HSE06@PBE predicts that the (11-20) facet of ferroelectric LiNbO3 (5.1 Å thick) has an electron affinity of 2.0 eV. In experiments on LiNbO3 (R3c), the electron affinity is 1.5 eV.
GGA-PBEsol gives the (010) facet of monoclinic NaOH (8.4 Å thick) an electron affinity of 1.5 eV.
r²SCAN predicts that the (001) facet of ordered Hf0.5Ti0.5O2 in C2/m, monoclinic (19.6 Å thick) has an electron affinity of 3.4 eV.
vdW-DF-cx gives the (11-20) facet of ZnSiN2 in R3m, rhombohedral (6.1 Å thick) an electron affinity of 4.1 eV.
GGA-PBEsol gives the (10-10) surface of Al5GaAs6 in P31m (12.1 Å film) an electron affinity of 4.1 eV.
GGA-PBEsol gives the (11-20) facet of In2GaAs2Sb in P3m1, trigonal (4.3 Å thick) an electron affinity of 3.7 eV.
r2SCAN+D4 gives an isolated sheet of H5As3O10 in P-1, triclinic (2-layer-thick film) an electron affinity of 4.0 eV.
GGA-PBEsol predicts that the (110) facet of antifluorite Na2Se (19.4 Å thick) has an electron affinity of 2.7 eV.
optB88-vdW predicts that the (100) facet of Sc5InN6 in C2/m, monoclinic (9.6 Å thick) has an electron affinity of 3.1 eV.
LDA gives an isolated sheet of tetradymite-type Sb2SeTe2 in R-3m, rhombohedral (2-layer-thick film) an electron affinity of 4.7 eV.
HSE06+D3(BJ) predicts that the (111) facet of antifluorite Mg2Ge (14.7 Å thick) has an electron affinity of 2.6 eV.
r2SCAN+rVV10 predicts that the (11-20) facet of ordered Ga0.5Al0.5N in R3m, rhombohedral (9.4 Å thick) has an electron affinity of 3.5 eV.